According to r2SCAN, a neutral Te vacancy defect (v_Te) (next to 2 Cd and 2 Mg) in MgCd₂HgTe₄ [Amm2] (32 atoms/cell) has a mean outward shift of the defect site's first shell of neighbours of -0.201 Å and a largest shift of a host atom of 0.895 Å.
At the r2SCAN level, a neutral Ga vacancy defect (v_Ga) (next to 2 N and 2 P) in Ga₃NP₂ [Imm2] (30 atoms/cell) shows a mean outward shift of the defect site's first shell of neighbours of -0.086 Å and a largest shift of a host atom of 0.972 Å.
At the PBEsol level, neutral antisite Pt on the Mn sublattice (Pt_Mn) in Mn₂PtNi₅ [Pbam] (32 atoms/cell) shows a mean outward shift of the defect site's first shell of neighbours of 0.027 Å and a largest shift of a host atom of 0.052 Å.
According to r2SCAN, a neutral Au vacancy defect (v_Au) (site 1 of 2) in MgAu₆Ag [P-6m2] (24 atoms/cell) has a mean outward shift of the defect site's first shell of neighbours of -0.051 Å and a largest shift of a host atom of 0.098 Å.